Calculated properties

When triclinic AsAu2InS4 (No. 1) (at 6 GPa) is calculated with DFT (r2SCAN) (remark: doubtful), the mean electronic relative permittivity is 11.60 and the long-wavelength refractive index (mean over directions) is 3.406. We ran MACE-MPA-0 (machine-learned potential) on tetragonal Mg4NbS5 (No. 87) and found that its formation energy is -1.12 eV per atom. When tetragonal HgPb3Te4 (No. 123) is calculated with mBEEF, the formation energy is -0.29 eV per atom. We ran PET-MAD-S 1.6 (machine-learned potential) on trigonal Al5AsInSb5 (No. 156) (+3% biaxial strain in the (11-20) plane) and found that its volume is 30.6 Å³ per atom.